1. (11-20)-oriented ZnSe surface (space group R3m, #160), thickness t = 6.0 Å: HSEsol IP 6.5 eV [measured: ZnSe (F-43m): ionisation energy 6.82 eV (vacuum-cleaved surface)]
2. PtS2 (space group R-3m, #166): SCAN (remark: doubtful) electron band mass 0.35 mₑ
3. KAgO2 (space group Cmcm): MACE-MPA-0 (machine-learned potential) isotropic shear modulus μ (Hill approximation) 14.99 GPa, isotropic Young's modulus in the Voigt–Reuss–Hill (VRH) scheme 38.59 GPa, Poisson's ratio (Voigt–Reuss–Hill average) 0.287, aggregate compressional wave velocity VP 3.715 km s⁻¹, polycrystalline shear wave velocity 2.030 km s⁻¹, θD from the mean sound velocity 246.6 K
4. Cs2AgAuTe2 (space group P-6m2), (11-20) surface, 7.1 Å film: LDA E_vac − E_CBM 2.5 eV
5. Bi2Ca2Sr2S (space group I4/mmm, #139): r²SCAN+SOC electron band mass 0.25 mₑ
6. (11-20)-oriented NiCo5Ru surface (space group R3m, #160), thickness t = 5.0 Å: r2SCAN density of states N(E) averaged over approximately EF ± 0.2 eV 0.908 states/eV per atom, spin polarization ratio near the Fermi energy -43.10 %, maximum site-projected spin moment 2.079 μB
7. Pb3S2Br2 (space group C2/m, #12): sX-LDA computed lowest direct band-gap energy E_dir 1.718 eV
8. TeS2 (space group C2, #5), isolated sheet, thickness 1 layer: r²SCAN+D3(BJ) E_vac − E_CBM 3.8 eV
9. Pb2Sn2SSe3 (space group P4mm): HLE16 electron band mass 0.20 mₑ
10. Pb5STe4 (space group R-3m, #166): PBEsol formation energy per atom -0.4 eV per atom
11. Na3VF6 (space group P21/c), Hf substituting for V, 1 in 4: r2SCAN lattice parameter along the a axis 5.504 Å, b lattice parameter 5.768 Å, unit cell dimension c 9.634 Å, average distance from the dopant site to its 6 nearest neighbors 2.001 Å, change in cell volume per atom 2.921 %
12. ScNiC2, (100) film, about 8 Å thick, with Cu for the outermost Ni: PBEsol net magnetic moment μ 0.0 μB per atom